Calculated properties

## Ga2Zn2Y (space group #139)
r²SCAN+D3(BJ)-ATM results
formation energy: -0.49 eV per atom

## Pd3RhHf4 (space group #6), Au-on-Pd substitution (site 2 of 3), site fraction 1/12
BEEF-vdW results
remark: doubtful: it includes the strain energy of another functional's geometry
substitution energy: 0.49 eV

## TaWMo4Al2 (space group R-3m), Hf substituting for Ta, 1 in 4
r²SCAN+SOC results
substitution energy: 0.55 eV

## Fe4Mn (space group #69)
MEAM (force field) results
volume: 11.8 Å³ per atom

## V3MoRu12 (space group Imm2)
PET-OMAD-S (machine-learned potential) results
formation energy: -0.11 eV per atom

## ScAgGa (space group P-6m2)
SOGGA results
remark: doubtful: it includes the strain energy of another functional's geometry
formation energy: -0.49 eV per atom

## ScBa2O4 (space group #139), (001) surface plane, film thickness 13.2 Å
AM05 results
computed band gap: 0.00 eV

## AlIn2NP2 (space group #44), (010) surface plane, film thickness 9.8 Å
DFT (PBEsol) results
electron affinity: 4.45 eV

## PdMoV2 (space group #123), (110) surface plane, film thickness 10.8 Å
PET-OMAD-S (machine-learned potential) results
surface energy: 2.28 J/m²

## Al3In3As4Sb2 (space group #3), Zn-on-In substitution (next to 2 As and 2 Sb), site fraction 1/6
r²SCAN+D4 results
computed widest gap near the Fermi level: 0.839 eV
computed gap between filled and empty levels: 0.000 eV

## YCuS2 (space group P212121), (001) surface, 6.2 Å film
HSE06+BSE results
binding energy of the lowest direct exciton: 1.086 eV
energy of the lowest bright exciton: 1.762 eV

## L12 Rh3Ti
HSE06 hybrid DFT results
density of states within about 0.4 eV of the Fermi level: 0.585 states/eV per atom